Computed values

r2SCAN run on D019 SnMg3, (0001) surface plane, 7.7 Å film (remark: doubtful) finished: DOS within ~0.2 eV of EF = 0.566 states/eV per atom
PBEsol run on magnesium zinc oxide (MgZnO2) (space group C2/m), (010) surface plane, 7.5 Å film finished: ionisation energy = 4.8 eV
PBE run on Cd7ZnS4Se3Te (space group Pm) finished: mean atomic volume = 28 Å^3/atom
EAM (force field) run on TiWAl6 (space group C2/m) (remark: doubtful: it relaxed to a cell whose proportions differ from the given one's by over 8%) finished: mean atomic volume = 17 Å^3/atom
PBEsol run on cadmium mercury sulfide (CdHgS2) (space group R3m), (11-20) surface plane, 6.2 Å film finished: CBM depth below vacuum = 4.4 eV
PBEsol run on cobalt nickel silicide (Co2NiSi6) (space group I4/mmm), (100) surface plane, 5.6 Å film finished: density of states at the Fermi level = 0.422 states/eV per atom
AM05 run on ZrNF (space group F-43m), (110) surface, 7.3 Å film finished: CBM depth below vacuum = 1.9 eV
r2SCAN run on SnHfGe4Si2O16 (space group Cm) finished: theoretical density = 6.450 g/cm3, mean nearest-neighbor separation = 1.862 Å, lattice constant a = 8.889 Å, cell length b = 5.819 Å, cell length c = 9.963 Å, lattice angle β of the conventional cell = 116.0 degrees